{"compound": "K2FeRuO6", "space_group": "R3m", "method": "PET-OMat-S (machine-learned potential)", "polycrystalline shear modulus in the Voigt-Reuss-Hill approximation [GPa]": 26.88, "polycrystalline Young's modulus (Hill) [GPa]": 69.62, "highest Γ-point phonon frequency of the simulation cell [cm^-1]": 681.0, "Poisson's ratio ν_H in the Hill approximation": 0.295, "polycrystalline P-wave velocity [km s⁻¹]": 4.996, "S-wave velocity of the polycrystalline material [km s⁻¹]": 2.695}
{"compound": "MgYLuNi9", "space_group": "R3m", "method": "SevenNet-0 (machine-learned potential)", "polycrystalline shear modulus in the Voigt-Reuss-Hill approximation [GPa]": 51.80, "polycrystalline Young's modulus (Hill) [GPa]": 138.4, "elastic stiffness c11 [GPa]": 213.0, "elastic stiffness c12 [GPa]": 107.7, "elastic stiffness c13 [GPa]": 97.21, "elastic stiffness c33 [GPa]": 232.3}
{"compound": "hexagonal CaPt3Ga2", "space_group": "P6/mmm, hexagonal", "method": "DFT-PBEsol", "polycrystalline shear modulus in the Voigt-Reuss-Hill approximation [GPa]": 74.08, "polycrystalline Young's modulus (Hill) [GPa]": 191.1, "elastic stiffness c11 [GPa]": 244.4, "elastic stiffness c12 [GPa]": 78.71, "elastic stiffness c13 [GPa]": 109.9, "elastic stiffness c33 [GPa]": 292.1}
{"compound": "hexagonal MgZnIn", "space_group": "P-6m2, hexagonal", "method": "PET-OMat-S (machine-learned potential)", "polycrystalline shear modulus in the Voigt-Reuss-Hill approximation [GPa]": 8.35, "polycrystalline Young's modulus (Hill) [GPa]": 23.74, "elastic stiffness c11 [GPa]": 71.61, "elastic stiffness c12 [GPa]": 62.51, "elastic stiffness c13 [GPa]": 33.23, "elastic stiffness c33 [GPa]": 62.90}
{"compound": "cubic ordered ZrCuAl0.25Ga0.75", "space_group": "P-43m, cubic", "method": "MACE-MPA-0 (machine-learned potential)", "polycrystalline shear modulus in the Voigt-Reuss-Hill approximation [GPa]": 46.36, "polycrystalline Young's modulus (Hill) [GPa]": 119.7, "elastic stiffness c11 [GPa]": 163.9, "elastic stiffness c12 [GPa]": 60.96, "elastic stiffness c44 [GPa]": 43.21, "highest Γ-point phonon frequency of the simulation cell [cm^-1]": 247.8}
{"compound": "A-site-ordered perovskite YMn3Al4O12", "method": "DFT-HSE06", "remark": "not the ground state", "polycrystalline shear modulus in the Voigt-Reuss-Hill approximation [GPa]": 149.8, "polycrystalline Young's modulus (Hill) [GPa]": 370.0, "elastic stiffness c11 [GPa]": 419.2, "elastic stiffness c12 [GPa]": 139.7, "elastic stiffness c44 [GPa]": 156.9, "highest spin moment of any atom [μB]": 3.523}
{"compound": "SrCa2NSb", "space_group": "P4/mmm", "method": "DFT-r2SCAN", "polycrystalline shear modulus in the Voigt-Reuss-Hill approximation [GPa]": 48.59, "polycrystalline Young's modulus (Hill) [GPa]": 113.9, "elastic stiffness c11 [GPa]": 122.9, "elastic stiffness c12 [GPa]": 34.04, "elastic stiffness c13 [GPa]": 20.46, "elastic stiffness c33 [GPa]": 124.9}
{"compound": "tetragonal Zr3PdHg4", "space_group": "I4/mmm, tetragonal", "method": "MACE-MPA-0 (machine-learned potential)", "polycrystalline shear modulus in the Voigt-Reuss-Hill approximation [GPa]": 26.57, "polycrystalline Young's modulus (Hill) [GPa]": 72.45, "highest Γ-point phonon frequency of the simulation cell [cm^-1]": 162.8, "Poisson's ratio ν_H in the Hill approximation": 0.363, "polycrystalline P-wave velocity [km s⁻¹]": 3.242, "S-wave velocity of the polycrystalline material [km s⁻¹]": 1.502}
{"compound": "monoclinic Sn2GeSe4", "space_group": "C2/m, monoclinic", "method": "PET-OMAD-S (machine-learned potential)", "polycrystalline shear modulus in the Voigt-Reuss-Hill approximation [GPa]": 19.88, "polycrystalline Young's modulus (Hill) [GPa]": 51.91, "highest Γ-point phonon frequency of the simulation cell [cm^-1]": 201.4, "Poisson's ratio ν_H in the Hill approximation": 0.305, "polycrystalline P-wave velocity [km s⁻¹]": 3.470, "S-wave velocity of the polycrystalline material [km s⁻¹]": 1.837}
{"compound": "monoclinic ordered ZnS0.1Te0.9", "space_group": "Cm, monoclinic", "method": "DFT-PBEsol", "polycrystalline shear modulus in the Voigt-Reuss-Hill approximation [GPa]": 24.70, "polycrystalline Young's modulus (Hill) [GPa]": 63.95, "Poisson's ratio ν_H in the Hill approximation": 0.295}
{"compound": "orthorhombic ordered Cd0.25Zn0.25Hg0.5S0.25Te0.75", "space_group": "Amm2, orthorhombic", "method": "MACE-MPA-0 (machine-learned potential)", "polycrystalline shear modulus in the Voigt-Reuss-Hill approximation [GPa]": 14.77, "polycrystalline Young's modulus (Hill) [GPa]": 39.33, "highest Γ-point phonon frequency of the simulation cell [cm^-1]": 208.4, "energy of mixing ΔE_mix (reference states: CdHg3STe3 and CdZn3STe3, both in space group Amm2) [meV atom⁻¹]": 6.741, "Poisson's ratio ν_H in the Hill approximation": 0.332, "polycrystalline P-wave velocity [km s⁻¹]": 3.034}
{"compound": "monoclinic ordered BaVNiAs0.5P1.5", "space_group": "C2, monoclinic", "method": "PET-OMat-S (machine-learned potential)", "polycrystalline shear modulus in the Voigt-Reuss-Hill approximation [GPa]": 32.54, "polycrystalline Young's modulus (Hill) [GPa]": 84.37, "highest Γ-point phonon frequency of the simulation cell [cm^-1]": 376.8, "energy of mixing ΔE_mix (reference states: BaVNiP2 and BaVNiAs2, both in space group I-4m2) [meV atom⁻¹]": 1.969, "Poisson's ratio ν_H in the Hill approximation": 0.296, "polycrystalline P-wave velocity [km s⁻¹]": 4.528}